According to rev-vdW-DF2, Ta2Mo4B3C in Amm2 has a density of states within about 0.4 eV of the Fermi energy of 0.527 states/eV per atom.
At the mBEEF level, a (11-20)-oriented BaIO6Rh surface in P312, #149 (7.9-Å-thick slab) shows an ionisation energy of 5.91 eV.
According to r²SCAN, the barium manganese oxide Ba2MnO4 in I4/mmm, #139 (remark: not the ground state) has a net magnetization of 0.43 μB/atom.
At the PBEsol+DMFT level, a Na-for-Co substitution in CoO2Pt delafossite (substitution level 1/7) shows a largest persistent d-electron local moment in the paramagnet of 0.006 μB and a largest unscreened (instantaneous) d-shell local moment of 1.069 μB.
At the vdW-DF-C09 level, Y5Ir2O12 in C2/m (remark: doubtful: it includes the strain energy of another functional's geometry) shows a ΔE_f of -2.94 eV atom⁻¹.
According to r²SCAN, a (001)-oriented scandium sesquiselenide surface in Fddd, #70 (22.8-Å-thick slab) has a surface energy γ of 0.49 J/m².
In the lab, bulk Al2O3 (hR10, R-3c) shows a band gap of 8.7 eV (ceramic, >99% purity). At the HSE06 level, a (10-10)-oriented aluminum(III) oxide surface in P6_3/mmc, #194 (5.2-Å-thick slab) shows a computed E_g (direct) of 4.797 eV.
According to PBEsol, the titanium iron platinum antimonide Ti2FePtSb2 in I-42d, #122 (remark: doubtful) has an orientationally averaged effective hole mass (harmonic average) of 0.678 m_0.
At the r²SCAN level, a neutral Sn antisite on the Ca site in intermetallic CaLaInSn in F-43m, #216 (supercell of 32 atoms) shows an average outward breathing displacement of the defect's nearest neighbours of 0.131 Å and a maximum host-atom displacement of 0.367 Å.
At the PBEsol level, Fe2Mn2Ni6PdPt5 in Fmm2, #42 shows a density of states within about 0.4 eV of the Fermi energy of 0.808 states/eV per atom, a degree of spin polarisation around E_F of -13.88 %, a maximum local spin moment of 3.507 μB and a ΔH_mix relative to MnFePt3Ni3 (Pmmm) and MnFePd3Ni3 (Pmmm) of -0.132 meV/atom.
According to r²SCAN, AgAu2Bi2FrK2 in C2/m, #12 has a cell volume per atom of 34.0 Å3/atom.
According to PBEsol, Sn3CSi12 in Fmm2 (remark: doubtful: the cell and its end members may not have kept one structure) has a ΔH_mix relative to CSi3 (P-4m2) and SnSi3 (P-4m2) of 25.07 meV/atom.
At the r2SCAN-L level, a W-for-Zr substitution in yttrium zirconium oxide Y3ZrO in R-3m, #166 (substitution level 1/7) shows a density of states within about 0.4 eV of the Fermi energy of 1.153 states/eV per atom.
According to HISS, a (010)-oriented Br5SbSr4 surface in C2/m, #12 (6.9-Å-thick slab) has a computed E_g (direct) of 0.988 eV.
According to PET-OMat-S (machine-learned potential), the rhenium iron phosphide ReFeP in Pnma, #62 (remark: without LO-TO splitting) has an ω_max(Γ) of 476 cm⁻¹.
At the BEEF-vdW level, a (110)-oriented β-dinickel diphosphate surface (5.0-Å-thick slab) (remark: not the ground state; doubtful: it includes the strain energy of another functional's geometry) shows a surface energy γ of 0.47 J/m².
According to HSE06, the cesium yttrium bromide CsY2Br7 in Cmmm, #65 has a cell volume per atom of 36.5 Å3/atom.
At the HSE06 level, a (110)-oriented intermetallic Mn2CoZn surface in P4mm, #99 (8.0-Å-thick slab) shows a net magnetization of 2.30 μB/atom.
At the PBEsol level, intermetallic Mo2Co3Pt4 in C2/m, #12 shows a cell volume per atom of 13.5 Å3/atom.
According to BEEF-vdW, Cd substituting for Ir in Mo3Ir in Pm-3n (1 in 8) has a density of states within about 0.4 eV of the Fermi energy of 1.090 states/eV per atom.
At the r²SCAN level, ordered YAgSTe0.5Se0.5 in P1, #1 shows an aggregate shear-wave velocity V_S of 2.227 km s⁻¹ and a θ_D from elastic constants of 255.4 K.
According to HSE06, the (100) surface of iron aluminum silicide Fe8Al2Si in C2/m, #12 (15.0-Å-thick slab) has a computed band gap E_g of 0.00 eV.
At the LDA level, a (110)-oriented intermetallic MoNiCu2 surface in P4mm, #99 (7.3-Å-thick slab) shows a work function φ of 4.74 eV.
According to GW (G0W0@r2SCAN), Mg4Te3S in Cm has a computed band gap E_g of 3.35 eV.
At the PBEsol level, a (001)-oriented ordered Ta0.5Nb0.5C surface in I4_1/amd, #141 (4.4-Å-thick slab) shows a surface energy γ of 1.91 J/m².
At the LDA level, the (100) surface of scandium cobalt aluminum germanide Sc2CoAl4Ge2 in I4/mmm, #139 (4.0-Å-thick slab) (remark: doubtful: it includes the strain energy of another functional's geometry) shows a surface energy γ of 1.69 J/m².
According to PBEsol, a Pd-for-Cd substitution in zinc-blende cadmium(II) telluride in F-43m, #216 (substitution level 1/16) (remark: doubtful: it includes the strain energy of another functional's geometry) has a ΔE_sub of 1.45 eV.
According to HSE06, AgS4Sc5Se4 in Imm2, #44 has an average distance between Se and its 4 nearest neighbours of 2.682 Å.
At the r²SCAN level, dicobalt diphosphate in C2/m, #12 shows a net magnetization of 0.55 μB/atom.
According to PBEsol+DMFT, a (0001) thin film of intermetallic RhPd (approximately 9 Å in thickness, {0001}-oriented with respect to the parent hexagonal axes) has a computed band gap E_g of 0.00 eV.
At the HSE06 level, a Sb-for-As substitution (site 1 of 3) in ordered MoAs0.75P0.25 in Pm, #6 (substitution level 1/12) shows a density of states within about 0.4 eV of the Fermi energy of 0.411 states/eV per atom.
According to r²SCAN, a (100) thin film of intermetallic Pt2Al (thickness ~11 Å, Ir replacing the outermost Pt atoms) has a density of states within about 0.2 eV of the Fermi energy of 0.508 states/eV per atom.